Computed values

Compound & Symmetry & Case & Functional & Remark & Substitution energy E$_{sub}$ [eV] \\
\hline
Sc3VO6 & R-3 & Hf substituting for V (site 2 of 2), 1 in 4 & WC & doubtful: it includes the strain energy of another functional's geometry & -2.84 \\
LiSbS & P21/m & O substituting for S, 1 in 8 & MACE-MPA-0 (machine-learned potential) & - & -1.50 \\
BaZnGa & P63/mmc & Sr substituting for Ba, 1 in 8 & DFT (LDA) & doubtful: it includes the strain energy of another functional's geometry & -0.10 \\
rhombohedral Mo$_{3}$Co$_{3}$Al$_{2}$ & R32, rhombohedral & zinc substitutional on aluminum ($\mathrm{Zn_{Al}}$), 1 in 8 & DFT-HSE06 & - & 0.85 \\
Au6CuIn3 & R-3 & Pd substituting for Au (next to 5 Au, 1 Cu and 5 In), 1 in 24 & BEEF-vdW & doubtful: it includes the strain energy of another functional's geometry & -0.52 \\
tetragonal Nb$_{4}$Mo$_{5}$ & I4/mmm, tetragonal & zirconium substitutional on niobium ($\mathrm{Zr_{Nb}}$), 1 in 12 & PET-OMAD-S (machine-learned potential) & - & 0.32 \\
Li2AgInCl6 & R3 & Pb substituting for In, 1 in 4 & vdW-DF2 & doubtful: it includes the strain energy of another functional's geometry & 0.82 \\
monoclinic Au$_{2}$GaTe$_{3}$ & Cc, monoclinic & bromine substitutional on tellurium ($\mathrm{Br_{Te}}$) (site 3 of 3), 1 in 18 & optB88-vdW & doubtful: it includes the strain energy of another functional's geometry & -0.72 \\
tetragonal Ti$_{2}$Co$_{3}$Al$_{3}$ & P4mm, tetragonal & silicon substitutional on aluminum ($\mathrm{Si_{Al}}$) (12-fold site), 1 in 12 & DFT-PBEsol & - & -0.40 \\
rhombohedral Zr$_{2}$VAl$_{3}$ & R$\bar{3}$m, rhombohedral & germanium substitutional on aluminum ($\mathrm{Ge_{Al}}$), 1 in 12 & DFT-r2SCAN & - & -0.25 \\
Ti2SiMoC4 & P3m1 & Ga substituting for Si (site 1 of 2), 1 in 6 & vdW-DF2 & doubtful: it includes the strain energy of another functional's geometry & 0.47 \\
Ga5AlP5As & P3m1 & Sn substituting for P (site 1 of 5), 1 in 15 & DFT-PBEsol & - & 1.90 \\